DFT results

Si(100)-(2×1), with one Cl on each dimer atom, etch step (*Si)2(*SiCl)Si• + CH2F2(g) → (*Si)2(*SiCl)SiF + CH2F(g) (the dangling bond taking F from CH2F2), 1.18 nm² cell; HSE06-D3(BJ)//r2SCAN+rVV10 (remark: not checked against measurements); pre-reaction adsorption energy (negative = favorable): -0.19 eV; E(separated products) − E(separated reactants): -0.41 eV; energy change on forming the adsorbed products from the separated reactants: -0.54 eV; energy required to desorb the volatile reaction product: 0.13 eV